Within rev-vdW-DF2, the decomposition of the NO adsorbate to N and O adatoms on aluminum-terminated NiAl(100) is found to have a nitrogen-oxygen distance in the activated complex (bond being broken) of 1.77 angstrom, a ν‡ (magnitude of the imaginary frequency, fixed slab) of 400 1/cm, a net charge on the adsorbate at the saddle point (Bader partitioning) of -2.62 e and a zero-point energy contribution to the forward activation barrier of -0.03 eV.

the dissociation of adsorbed N2O into adsorbed N2 and O on the Rh(111) surface precovered with 1.9 MeCp ligands per nm² (1.57 nm² surface supercell) was studied in rev-vdW-DF2, where its nitrogen-oxygen distance in the activated complex (bond being broken) equals 1.56 angstrom, its ν‡ (magnitude of the imaginary frequency, fixed slab) equals 474 1/cm, its net charge on the adsorbate at the saddle point (Bader partitioning) equals -0.84 e and its zero-point energy contribution to the forward activation barrier equals -0.04 eV.